Simulation summary

(101) Cu$_4$Ta$_5$Ge$_4$ surface (No. 87), t$_{film}$ = 6.9 Å
functional: DFT (PBEsol)
average DOS within approximately ±0.2 eV of the Fermi level: 0.532 states/eV per atom

(0001) Cu$_9$NiPt$_2$ surface (No. 164), t$_{film}$ = 18.8 Å
functional: r2SCAN meta-GGA
computed bandgap: 0.00 eV

Al$_5$Ti$_2$Zr (No. 12), neutral Al-on-Ti antisite defect (Al$_\text{Ti}$), periodic cell with 32 atoms
functional: DFT (PBEsol)
remark: doubtful: it relaxed to a cell whose proportions differ from the given one's by over 8%
average DOS within approximately ±0.4 eV of the Fermi level: 0.479 states/eV per atom

Mo$_2$Ti$_2$NbS$_{10}$ (No. 8), neutral Ti vacancy (V$_\text{Ti}$) (site 2 of 2), periodic cell with 30 atoms
functional: HSE06+D3(BJ)
remark: doubtful: the cell, or its vacuum, may be too small for this result
average DOS within approximately ±0.4 eV of the Fermi level: 0.226 states/eV per atom

manganese disulfide (MnS$_2$) (No. 166), two-dimensional crystal, 2-layer slab
functional: HSE06 hybrid DFT
maximum local spin moment: 3.427 Bohr magnetons

(11$\bar{2}$0) B$_4$PAsSb$_2$ surface (No. 160), t$_{film}$ = 3.5 Å
functional: HSE06 hybrid DFT
computed bandgap: 1.99 eV

rock-salt strontium oxide, In substituting for Sr (In$_\text{Sr}$), 1 in every 16 substituted
functional: vdW-DF2
remark: doubtful
total spin moment m$_s$ of the cell: 0.905 Bohr magnetons
maximum local spin moment: 0.245 Bohr magnetons

IrLaO$_5$ (No. 15), N substituting for O (N$_\text{O}$) (site 1 of 3), 10% N-doped
functional: HSE06 hybrid DFT
average DOS within approximately ±0.4 eV of the Fermi level: 0.022 states/eV per atom
spin polarisation of the electronic states near the Fermi level: 15.59 %
total spin moment m$_s$ of the cell: 1 Bohr magnetons
maximum local spin moment: 0.419 Bohr magnetons

zinc aluminate spinel
functional: HSE06 hybrid DFT
computed max. energy gap near E$_F$: 5.978 eV
computed energy gap between occupied and unoccupied states: 5.978 eV

M-yttrium tantalate (No. 15), Cd substituting for Ta (Cd$_\text{Ta}$), 1 in every 4 substituted
functional: mBJ
total spin moment m$_s$ of the cell: 3 Bohr magnetons
maximum local spin moment: 0.776 Bohr magnetons

(100) Ga$_4$Ti$_2$La surface (No. 139), t$_{film}$ = 10.3 Å
functional: r2SCAN+SOC
average DOS within approximately ±0.2 eV of the Fermi level: 1.002 states/eV per atom

AlZn$_2$Pt (No. 194)
functional: optB88-vdW
average DOS within approximately ±0.4 eV of the Fermi level: 0.224 states/eV per atom

Y8IrZn2 (P-1), neutral Zn vacancy, 33-atom cell
functional: HSE06 hybrid DFT
average DOS within approximately ±0.4 eV of the Fermi level: 0.636 states/eV per atom

GaInSb$_2$ (No. 160), neutral Ga-on-In antisite defect (Ga$_\text{In}$) (site 2 of 2), 32 atoms per supercell, pure elements as reference
functional: PET-OMAD-S (machine-learned potential)
defect formation energy: -0.13 eV

(100) CoLa$_4$Te$_2$ surface (No. 139), t$_{film}$ = 7.3 Å
functional: DFT (PBEsol)
surface energy per unit area: 0.63 J m-2

PtNb2Se6 (C2/m), sheet, 2 layers
functional: r2SCAN+D3(BJ)
energy of cleavage: 0.47 J m-2